DFT results

According to LDA, Heusler ZrNi2Ga (Fm-3m) has a density of states within about 0.2 eV of the Fermi level of 0.773 states/eV per atom and a mean Fermi velocity of 3.259 10⁵ m/s.

At the PET-OMAD-S (machine-learned potential) level, TiHf₂C₂N (P-3m1, #164) (remark: without LO-TO splitting) shows a highest zone-center phonon of 661 cm-1.

At the LDA level, B₂NP (Amm2, #38) shows a bulk modulus of 170 GPa.

According to PBEsol, HfGeS (P4/nmm, #129) has a shear modulus (Hill average) of 91.68 GPa, a Young's modulus (Hill average) of 225.7 GPa, an elastic constant C11 of 245.5 GPa, an elastic constant C12 of 86.73 GPa, an elastic constant C13 of 79.40 GPa and an elastic constant C33 of 275.9 GPa.